TiMoVO6 (No. 102), (100) facet, 9.4 Å film
functional: HISS
remark: doubtful: this k-mesh is coarse for a metal
ionization energy: 6.38 eV

Ba2MgS2I2 (No. 139), (100) facet, 12.4 Å film
functional: TM
ionization energy: 4.41 eV

Cs2HgF4 (I4/mmm), (001) surface, 14.2 Å film
functional: r²SCAN-L
ionization energy: 4.87 eV

ordered CdSe0.5Te0.5 (No. 31), (100) facet, 6.7 Å film
functional: HSE06@PBE
ionization energy: 5.93 eV

Ba3Cu2O5 (No. 71), (010) facet, 4.0 Å film
functional: r2SCAN
ionization energy: 3.12 eV

CsIF (No. 139), (101) facet, 8.5 Å film
functional: EV93
ionization energy: 4.12 eV

BaOsF6 (No. 148), (11-20) facet, 3.7 Å film
functional: HISS
ionization energy: 7.37 eV

Mg2C3 (Pnnm), (001) surface, 3.7 Å film
functional: HSE06
ionization energy: 4.26 eV

ZrTiO4 (I41md), (110) surface, 9.4 Å film
functional: r²SCAN+rVV10
ionization energy: 7.74 eV

Cs2PbSn2Te4 (No. 12), (010) facet, 6.6 Å film
functional: PBEsol
ionization energy: 4.10 eV

In2AlP3 (Cm), (010) surface, 6.1 Å film
functional: PBEsol
ionization energy: 5.38 eV

RaO (radium oxide) (No. 225), (110) facet, 4.0 Å film
functional: SCAN+rVV10
ionization energy: 3.10 eV

Ca2PbBr6 (No. 12), atomically thin sheet, 2 layers
functional: rVV10
ionization energy: 7.07 eV

Ge2Si5C (No. 8), (010) facet, 9.2 Å film
functional: HSE06
ionization energy: 5.00 eV

Al2BAs3 (No. 44), (100) facet, 11.2 Å film
functional: LDA
ionization energy: 5.22 eV

CaPbO3 (Pnma), (001) surface, 5.7 Å film
functional: MS0
ionization energy: 5.36 eV

Pd2GeO6, point defect As_O (next to 2 Ge and 1 Pd) in a sheet, 1 in 30
functional: r2SCAN
remark: doubtful
ionization energy: 7.19 eV

ordered Ga0.25Al0.75As0.25Sb0.75 (No. 156), (11-20) facet, 10.7 Å film
functional: PBEsol
ionization energy: 5.00 eV

ordered W0.4Mo0.6S0.4Se1.6, atomically thin sheet
functional: r²SCAN+D3(BJ)-ATM
ionization energy: 5.55 eV

BiAlO3, (001) surface slab, about 10 Å thick (on the ordered crystal's own axes)
functional: HISS+SOC
ionization energy: 6.97 eV

Pb6S5Te (No. 12), (100) facet, 10.4 Å film
functional: PBEsol
ionization energy: 4.10 eV

ordered In0.75Al0.25Sb (No. 156), (11-20) facet, 9.1 Å film
functional: HSE06
ionization energy: 5.20 eV

In2Si2TeS5, sheet
functional: vdW-DF3-opt2
remark: doubtful
ionization energy: 6.31 eV

TiSn4S9Se (No. 8), atomically thin sheet, 1 layer
functional: HSE06+D3(BJ)
ionization energy: 6.71 eV

ordered K0.5Na0.5HgBr3 (No. 148), (11-20) facet, 3.6 Å film
functional: LDA
ionization energy: 6.37 eV

KLiS (No. 194), (11-20) facet, 4.2 Å film
functional: LDA
ionization energy: 3.87 eV

PbCd2Se3 (C2/c), (010) surface, 18.5 Å film
functional: r2SCAN
ionization energy: 4.79 eV

LaPtAs (No. 109), (110) facet, 8.9 Å film
functional: r²SCAN+SOC
ionization energy: 3.66 eV

BiSb3SeTe5, sheet
functional: PBEsol
remark: doubtful
ionization energy: 5.01 eV

Cd2ZnSe3 (No. 156), (11-20) facet, 4.2 Å film
functional: PBEsol
ionization energy: 5.77 eV

ordered HfPtS1.5Se2.5, neutral point defect v_Se (site 2 of 3) in a sheet, 36-atom cell
functional: LDA
remark: doubtful
ionization energy: 5.74 eV

Sc2S2Se (No. 71), (100) facet, 3.7 Å film
functional: HSE12s
ionization energy: 6.24 eV